With r²SCAN, we obtain for cesium tin hydride (CsSnH) (Ama2, No. 40) a hole effective mass m_h* harmonically averaged over directions of 1.927 mₑ, a G_VRH of 5.74 GPa, an E_VRH of 14.99 GPa, a ν_H of 0.305 and a polycrystalline longitudinal sound velocity of 2.246 km/s.
Calculations on vanadium hafnium sulfide (VHfS4) (P-6m2, No. 187) with HSE06+D3(BJ) yield an atomic volume of 18.8 A^3/atom.
Calculations on scandium zinc sulfide (Sc3ZnS) (Pm-3m, No. 221) with DFT-LDA yield a formation energy per atom of -0.76 eV/atom.
With r²SCAN, we obtain for ordered Hf0.5Zr1.5Hg (P4mm, No. 99) an average DOS within approximately ±0.2 eV of the Fermi level of 0.843 states/eV per atom.